crystal; system; functional; remark; result
gaseous SnF4(NCMe); name: (acetonitrile)tetrafluorotin; binary-encounter-Bethe (BEB) theory on G0W0 levels//ωB97X-D3(BJ); this method missed its lab check; peak total electron-impact ionisation cross-section 13.6 Å²
the reaction SiH3Cl* → SiH2Cl* + H* on Si-terminated tetragonal WSi2(112) precovered with 12.9 O per nm²; 1.24 nm² cell; RPBE//rev-vdW-DF2; "the surface itself rearranges; may include a further rebuilding of the surface"; "E_TS − E(separately adsorbed products) 1.47 eV; transition-state energy referenced to the vapor-phase reactant 1.67 eV"
Mo((CH₃)₃CN)2(N(CH₃)₂)2* → Mo((CH₃)₃CN)(N(CH₃)₂)2* + (CH₃)₃CN* on Mo(110) with 9.1 CO/nm² preadsorbed; simulation cell of 1.75 nm² in the surface plane; harmonic transition-state theory on r²SCAN+rVV10//rev-vdW-DF2; "the same calculation in rev-vdW-DF2 missed its lab check on clean surfaces' barriers; the barrier may be far too high, as the path may not begin at the reactant's lowest pose; the layer rearranges into a higher form than its reference, and a lower one may exist; only an estimate, as no saddle converged; may be too fast, as any rise to the separated fragments isn't counted"; "log10 of the forward rate constant in s⁻¹ at 200 °C -22.7; log10 of the forward rate constant in s⁻¹ at 300 °C -17.2; log10 of the forward rate constant in s⁻¹ at 400 °C -13.2; log10 of the reactive sticking coefficient at 300 °C, neglecting site blocking by the layer -26.8"
AlH₃(N(CH₃)₃)* → AlH₂(N(CH₃)₃)* + H* on Al-terminated NiAl(100); -; rev-vdW-DF2; this method missed its lab check; "E_a from the adsorbed reactant 0.52 eV; transition-state energy referenced to the vapor-phase reactant -2.27 eV"